Task: estimate the HSE06 result for a single F atom adsorbed on free-standing puckered SnSe monolayer (remark: not checked against measurements).
Answer: formation energy when neutral (from F2 gas) -2.27 eV

Task: estimate the HSE06 result for a Si–vacancy defect pair (Si_Al–V_N) in wurtzite aluminum nitride (charge -3, spin 1/2, about Cs symmetry, nucleus: N with 4 Al at 1.88 to 1.93 Å, 3.8 Å from the atom with the most spin, mean of 2 alike).
Answer: isotropic ¹⁴N hyperfine coupling a 11.1 MHz, axial ¹⁴N hyperfine coupling b (A∥ = a + 2b) 1.56 MHz, quadrupole coupling eQVzz/h of ¹⁴N 0.07 MHz, net spin on the atom (in its Voronoi cell) 0.034 electrons, net s spin on the atom (in its PAW sphere) 0.004 electrons and net p spin on the atom (in its PAW sphere) 0.019 electrons

Q: What does r2SCAN give for an O atom (bonded to 4 Zn; 3.18 Å from the defect) at an O vacancy holding one H (charge -1; as H on metal; the missing O was bonded to 2 In and 1 Ga; nearest metals In at 1.9 Å, Ga at 1.9 Å, In at 2.4 Å, Zn at 2.6 Å and Zn at 3.3 Å) in a-InGaZnO (In:Ga:Zn = 2:1:3) (remark: such values missed their lab check; a learned potential made the glass; it may ionize in a larger cell; metals trap two of the electrons, and in HSE06 such forms are almost never as stable as charge +1)?
A: The quadrupole coupling C_Q of ¹⁷O is -2.91 MHz and the field-gradient asymmetry η is 0.76.

Task: estimate the HISS result for Zr on Ga's site next to a vacancy of Ga in β-Ga2O3 (space group C2/m) (on the Ga site with 4 O neighbours at a mean 1.84 Å and the Ga site with 4 O neighbours at a mean 1.84 Å, net spin 2 μB at charge +2 and 1 μB at charge +1) (remark: the same atoms are lower as another defect; one charge is never the lowest (negative U); the pair isn't bound at some charges; the carrier changes its orbital on the way; one vibration describes it poorly; the host also self-traps holes; from an extrapolated curve; such barriers missed their lab check, and real ones can be far lower).
Answer: classical capture barrier from the configuration-coordinate curves (hole capture at charge +1) 0.01 eV

Q: What does r2SCAN give for an O atom (bonded to 2 In and 1 Ga; to 3 In and 1 Ga without the defect; 2.91 Å from the defect) at an O vacancy holding one H (charge -1; as H on metal; the missing O was bonded to 2 In and 1 Ga; nearest metals Ga at 1.9 Å, In at 2.3 Å, In at 2.5 Å, In at 3.6 Å and Ga at 3.7 Å) in amorphous In-Ga oxide (In:Ga = 1:1) (remark: not checked against measurements; a learned potential made the glass; it may ionize in a larger cell; metals trap two of the electrons, and in HSE06 such forms are almost never as stable as charge +1; without the cell's charged background, about 0.2 eV higher per unit of positive charge; with the core hole its sign may differ)?
A: The initial-state O 1s binding-energy shift (relative to its element's mean in the defect-free film) is 0.27 eV and the initial-state O 1s binding-energy shift (relative to the same atom without the defect) is -0.30 eV.

Task: estimate the r2SCAN result for Ti substituting for Mo at the coincidence interface of tetragonal MoSi2(110) with Ti-terminated TiN(111) (1 solute per 0.71 nm², 4:9 surface unit cell match, twist angle 0.1°, TiN strain 0.9% and 0.6%) (remark: not checked against measurements; an idealized interface, with no sites tried inside the TiN; may not be fully relaxed; the conductor would break within itself first).
Answer: free-surface segregation energy from a substitutional site in bulk MoSi2 (negative if bound) (solute on the MoSi2 fracture surface) -0.93 eV

Q: What does LAK on r2SCAN geometries give for an O atom (bonded to 1 In, 1 Ga and 1 Zn; 3.36 Å from the defect) at an O vacancy with one H 4.3 Å away (charge +1; as H on metal; the missing O was bonded to 3 Ga and 1 Zn; the metals nearest to the vacant site are Ga at 2.1 Å, Zn at 2.2 Å, Ga at 2.4 Å, Ga at 2.5 Å and Ga at 3.1 Å) in low-density non-crystalline InGaZnO4 (mass density 5.53 g/cm³) (remark: such values missed their lab check; a learned potential made the glass; the structure isn't a minimum in HSE06)?
A: The quadrupole coupling C_Q of ¹⁷O is 3.63 MHz.

Task: estimate the harmonic transition-state theory on r2SCAN+rVV10//rev-vdW-DF2 result for the reaction SiH3CH3* → CH3* + SiH3* on Si-terminated tetragonal WSi2(112) precovered with 16.9 F per nm² (1.24 nm² cell) (remark: the same calculation in rev-vdW-DF2 missed its lab check on clean surfaces' barriers; the surface itself rearranges; the layer rearranges into a lower form than its reference; the layer has a lower arrangement that the search missed; the barrier may be too high, as the path starts above the reactants' lowest state; counts from the reactant's rearranged layer; the top may be too high, as its layer is in a higher form than the reactant's; may include a further rebuilding of the surface; only an estimate, as no saddle converged).
Answer: log10 of the forward rate constant in s⁻¹ (200 °C) -53.6, log10 of the forward rate constant in s⁻¹ (300 °C) -42.4 and log10 of the forward rate constant in s⁻¹ (400 °C) -34.5

Q: What does r2SCAN on r2SCAN+rVV10 geometries give for the reaction Ti-O + H2 → Ti-H + H-O of one molecule with one Ti-O bond in glassy SrTiO3 (at one 1.98 Å bond chosen for a low-energy saddle point, where the Ti under attack has 5 O neighbours and the leaving O has 3 Ti and 1 Sr, its other bonds lying at 96°, 107° and 156° to this one) (remark: not checked against measurements; a learned potential made the glass; other bonds change too; the search is unsure in glasses with a metal)?
A: The energy of the molecule beside the bond before it reacts (relative to the free gas and the empty glass) is 0.41 eV.

Q: What does r2SCAN-D4/SMD//B3LYP-D4 give for the aqueous reaction H2O + H16GeSi9 (SMILES [SiH2]1[SiH]2[SiH2][SiH]3[SiH2][SiH]1[SiH2][SiH]([SiH2]2)[GeH2]3) → H18GeOSi9 (SMILES [OH][GeH2][SiH]1[SiH2][SiH]2[SiH2][SiH2][SiH2][SiH]([SiH2]2)[SiH2]1) (undissociated molecules at 1 mol/L in pure water, no explicit solvent) (remark: checked against only a few measurements)?
A: The Gibbs energy of reaction at 25 °C is 46.6 kJ/mol.

Q: What does harmonic transition-state theory on rev-vdW-DF2 give for the surface reaction SiH3N(CH3)2* → SiH2N(CH3)2* + H* on the (110) face of CsCl-type RuSi with mixed Ru–Si termination and 2.1 preadsorbed C(CH2)3 per nm² (0.97 nm² cell, tmm: trimethylenemethane) (remark: this method missed its lab check on clean surfaces' barriers; may be too fast, as any rise to the separated fragments isn't counted)?
A: The log10 of the reaction probability per collision from the gas (300 °C, if the layer doesn't block it) is 0.0.

Q: What does TASK on r2SCAN geometries give for Mg-doped GaSb (F-43m, 6.25% of Ga sites substituted, 1.1×10²¹ cm⁻³) (periodic doping, neutral charge state, lattice vectors held at pristine r2SCAN+rVV10 values, SOC off) (remark: not checked against measurements)?
A: The number of free holes per dopant is 1.

Q: What does r2SCAN give for a Zn atom (neighbours O at 1.96 and 2.01 Å; H at 1.63 Å; nearest metal Zn at 2.64 Å; 1.63 Å from the defect) at an O vacancy with one H 2.1 Å away (charge 0; as H on metal; the missing O was bonded to 1 In, 1 Ga and 2 Zn; the metals nearest to the vacant site are Zn at 1.6 Å, Zn at 1.9 Å, In at 2.2 Å, Ga at 3.0 Å and Ga at 3.5 Å) in a-InGaZnO (In:Ga:Zn = 1:1:2) (remark: a learned potential made the glass; it may ionize in a larger cell; this form is never the stable one in HSE06)?
A: The net s spin on the atom (in its PAW sphere) is 0.036 electrons, the net p spin on the atom (in its PAW sphere) is 0.062 electrons and the net d spin on the atom (in its PAW sphere) is 0.008 electrons.

Task: estimate the r2SCAN+rVV10 result for a 2-atom ruthenium cluster on oxygen-covered W(110) (1/2 monolayer, three-fold hollows, 2×1) (putative ground state, reactive adsorption included) (remark: may include a change of the surface itself; it reacts with the surface, and a lower structure may well be missing).
Answer: shortest distance to a surface W atom 2.36 Å, net Bader charge on the cluster -0.92 e and net Hirshfeld spin moment on the cluster 1.0 μB

Task: estimate the HSE06 result for Cd-site Re (Re_Cd) in wurtzite cadmium sulfide (space group #186).
Answer: emission width at 300 K (electron capture at charge +2) 0.30 eV

Q: What does r2SCAN give for Zn-doped Ge (Fd-3m, 3.4×10²⁰ cm⁻³, 0.781 at.% substitutional Zn) (periodic dopants in charge state q = 0, undoped lattice parameters from r2SCAN, w/o SOC, CB edge taken as Ec(L)) (remark: the same calculation in HSE06 missed its lab check)?
A: The rise of the absorption edge (undoped host with as many holes in rigid bands) is 0.637 eV, the optical effective mass (undoped host with as many holes in rigid bands) is 0.287 m_e and the unscreened plasma energy (undoped host with as many holes in rigid bands) is 1.81 eV.